Zn-site-doped ZnTe (F-43m) with 5.6×10²⁰ In atoms per cm³ (3.12% of that sublattice), ordered neutral dopants, r2SCAN+rVV10 lattice parameters of the pristine host, spin-orbit coupling neglected
functional: TASK on r2SCAN geometries
remark: not checked against measurements
computed band centre of the majority-spin In s impurity band in the band gap above the VBM: 1.97 eV
computed E_min − E_VBM of the majority-spin In s in-gap band: 1.71 eV
computed E_top(In s, majority spin, in gap) − E_VBM: 2.04 eV
occupation of the in-gap In s level in the majority-spin channel: 100 %
majority-spin In s gap-level weight on In: 28 %